Simulation summary

optB88-vdW gives monoclinic C3H5AuClN [P2_1/m] (under an applied pressure of 2 GPa) a computed Eg (direct) of 3.303 eV.

DFT (PBEsol) gives rhombohedral RbAuF6 [R-3] a computed Eg (direct) of 2.255 eV.

HSE06+D3 predicts that trigonal Ga3AlSe2S2 [P3m1] has a computed Eg (direct) of 2.579 eV and a reciprocal of the direction-averaged inverse hole effective mass of 0.528 m_e.

mTASK predicts that In5AlP5As [P3m1] has a computed Eg (direct) of 1.730 eV.